Within ωB97M-V//ωB97X-D3(BJ), gaseous LaCl2(NiPr2) (name: dichloro(diisopropylamido)lanthanum) is found to have a N 2p share of the orbital emptied by vertical ionization of 69 %, a H 1s share of the orbital emptied by vertical ionization of 9 %, a C 2p share of the orbital emptied by vertical ionization of 8 %, a La 5d share of the orbital emptied by vertical ionization of 6 % and a root-mean-square radius of the orbital emptied by vertical ionization of 1.7 Å.